Within r²SCAN+D3(BJ)-ATM, K2MgGeS4 (I-42m) is found to have a mean atomic volume of 23 Å3/atom.
tetragonal LaCuAl5 (No. 123) was studied in SCAN+rVV10, where its density of electronic states g(E) within roughly 0.2 eV on either side of the Fermi level equals 0.347 states/eV per atom.
Within DFT (r2SCAN), trigonal ordered In0.5Ga0.5As0.75Sb0.25 (No. 156) (under biaxial strain of +0.5% in the (0001) plane) is found to have a mean atomic volume of 27 Å3/atom.
cubic ScNi4In (No. 216) was studied in N12, where its ΔEf equals -0.4 eV/atom.